Computed values

tetragonal (P42/nmc) ZrO2 with Ca on 6.25% of the cation sites and Nb on 12.5% of the cation sites, stress-free, one quasi-random Zr26Nb4Ca2O64 cell
functional: r2SCAN+rVV10
mean atomic charge of Nb from Bader analysis: 2.86 e
mean atomic charge of Zr from Bader analysis: 2.69 e
mean atomic charge of Ca from Bader analysis: 1.59 e
mean atomic charge of O from Bader analysis: -1.32 e